DFT results

Ni25Si9 (space group P-3) by r2SCAN, from the Fermi surface -> mean plasma frequency 2.32 eV
CrFe3Co4 (space group R-3m) by r2SCAN, from the Fermi surface -> mean plasma frequency 1.70 eV
orthorhombic Mn-Al compound Mn3Al4 (space group Immm) by r2SCAN, from the Fermi surface -> mean plasma frequency 3.12 eV
Ni7Si (space group P4/mmm) by r2SCAN, from the Fermi surface -> mean plasma frequency 3.44 eV
tetragonal hafnium cobalt silicide HfCo2Si2 (space group I4/mmm) by r2SCAN, from the Fermi surface -> mean plasma frequency 4.50 eV
Ta2IrAl3 (space group Pm) by r2SCAN, from the Fermi surface -> mean plasma frequency 1.50 eV
tetragonal manganese aluminum (space group I41/amd) by r2SCAN, from the Fermi surface -> mean plasma frequency 4.63 eV
orthorhombic Ta-Os-Ir compound TaOsIr2 (space group Cmcm) by r2SCAN, from the Fermi surface -> mean plasma frequency 4.56 eV
cubic Ni-Ru-Al compound NiRuAl2 (space group Fm-3m) by r2SCAN, from the Fermi surface -> mean plasma frequency 4.94 eV
W2Co3Si Laves phase by r2SCAN, from the Fermi surface -> mean plasma frequency 2.90 eV
monoclinic W-Re-Rh compound W2ReRh3 (space group P2/c) by r2SCAN, from the Fermi surface -> mean plasma frequency 5.27 eV
Ta2FeOsAl2 (space group P4/mmm) by r2SCAN, from the Fermi surface -> mean plasma frequency 4.11 eV
Zr2IrAl3 (space group P63/mmc) by r2SCAN, from the Fermi surface -> mean plasma frequency 3.10 eV
tetragonal Ta-W compound TaW4 (space group I4/m) by r2SCAN, from the Fermi surface -> mean plasma frequency 6.59 eV
cubic Fe-Co-Ga compound Fe3Co4Ga (space group Im-3m) by r2SCAN, from the Fermi surface -> mean plasma frequency 5.20 eV
cubic Laves phase LaIr2 by r2SCAN, from the Fermi surface -> mean plasma frequency 2.51 eV